Calculated properties

* Al substituting for Hf at the (110) twin boundary in monoclinic HfO$_2$, charge state -1, single solute atom in a 1.15 nm² boundary cell: hybrid DFT (HSE06) (remark: not checked against measurements; no finite-size charge correction) segregation energy from a substitutional site in bulk HfO2 (negative if bound) (most stable site) -0.44 eV